First-principles data

compound; system; functional; remark; result
gaseous TeS2; name: tellurium disulfide; G0W0@ωB97X-D3(BJ)//ωB97X-D3(BJ); -; negative of the energy of occupied level 1 relative to vacuum, counted from the highest, degenerate levels grouped 9.5 eV
gaseous InCl3(PMe3); name: trichloro(trimethylphosphine)indium; G0W0@ωB97X-D3(BJ)//ωB97X-D3(BJ); -; negative of the energy of occupied level 1 relative to vacuum, counted from the highest, degenerate levels grouped 10.2 eV
gaseous RhF4; name: rhodium tetrafluoride; G0W0@ωB97X-D3(BJ)//ωB97X-D3(BJ); not checked against measurements; "negative of the energy of occupied level 1 relative to vacuum, counted from the highest, degenerate levels grouped 13.1 eV; negative of the energy of occupied level 2 relative to vacuum, counted from the highest, degenerate levels grouped 14.0 eV; negative of the energy of occupied level 3 relative to vacuum, counted from the highest, degenerate levels grouped 14.1 eV; negative of the energy of occupied level 4 relative to vacuum, counted from the highest, degenerate levels grouped 14.4 eV; negative of the energy of occupied level 5 relative to vacuum, counted from the highest, degenerate levels grouped 15.1 eV; negative of the energy of occupied level 6 relative to vacuum, counted from the highest, degenerate levels grouped 15.2 eV"
gaseous AgMe; name: methylsilver; G0W0@ωB97X-D3(BJ)//ωB97X-D3(BJ); not checked against measurements; "negative of the energy of occupied level 1 relative to vacuum, counted from the highest, degenerate levels grouped 8.3 eV; negative of the energy of occupied level 2 relative to vacuum, counted from the highest, degenerate levels grouped 11.7 eV; negative of the energy of occupied level 3 relative to vacuum, counted from the highest, degenerate levels grouped 12.0 eV; negative of the energy of occupied level 4 relative to vacuum, counted from the highest, degenerate levels grouped 12.5 eV; negative of the energy of occupied level 5 relative to vacuum, counted from the highest, degenerate levels grouped 13.5 eV; negative of the energy of occupied level 6 relative to vacuum, counted from the highest, degenerate levels grouped 21.0 eV"